First-principles data

Crystal  Method  ρ [g/cm3]  Signed distance to the hull of all other phases (positive above) [meV/atom]
betaII-lithium iron orthosilicate  r2SCAN+U  3.27  -24